DFT results

formula & space group & case & measured & theory & remark & ΔH$_f$ [eV per atom] \\
\hline
CaAu$_2$Al & #194 & - & - & SCAN & doubtful: it includes the strain energy of another functional's geometry & -0.89 \\
Cs$_2$MnFeC$_6$N$_6$ & #225 & - & - & r2SCAN meta-GGA & - & -0.32 \\
Y$_4$SiGeTe$_2$ & #74 & Imma ordering, 46% unlike pairs & - & r2SCAN meta-GGA & - & -1.37 \\
L12 PuPd$_3$ & #221 & - & - & OFR2 & not the ground state; doubtful: the cell isn't fully relaxed & -0.14 \\
BaGd2Te3 & C2/m & - & - & r2SCAN meta-GGA & - & -1.72 \\
Cd$_3$STe$_2$ & #156 & - & - & DFT (PBEsol) & - & -0.41 \\
Ta$_5$Pb & #65 & - & - & PET-MAD-S 1.6 (machine-learned potential) & - & 0.14 \\
Ge2Sb2Se5 & P-3m1 & P-3m1 order with 14% unlike pairs & - & MACE-MPA-0 (machine-learned potential) & doubtful: it includes the strain energy of another functional's geometry & -0.22 \\
MnGe$_2$ & #12 & - & - & HSE06 hybrid DFT & doubtful: it includes the strain energy of another functional's geometry & 0.53 \\
InAlPAs & #31 & - & - & MACE-MPA-0 (machine-learned potential) & - & -0.38 \\
KF$_2$H & #166 & - & KF2H (I4/mcm): formation enthalpy = -219.98 kcal/mol, or -2.3848 eV/atom (298 K) & DFT (PBEsol) & - & -2.33 \\
Fe$_5$RhPt$_2$ & #156 & - & - & TM & doubtful: it includes the strain energy of another functional's geometry & 0.09 \\
K$_3$BiAs$_6$Se$_{12}$ & #147 & - & - & PET-OMat-S (machine-learned potential) & - & -0.43 \\
magnesium carbodiimide & #122 & - & MgCN2 (R-3m): formation enthalpy = -61 kcal/mol (298 K) & PET-OMAD-S (machine-learned potential) & - & -0.60 \\
Si$_2$SSe$_3$ & #12 & C2/m ordering, 50% unlike pairs & - & PBEsol+D3(BJ) & doubtful: it includes the strain energy of another functional's geometry & -0.41 \\
BaLaKS$_3$ & #63 & - & - & DFT (PBEsol) & doubtful: the cell's symmetry or starting geometry may have kept it from a lower structure & -1.73 \\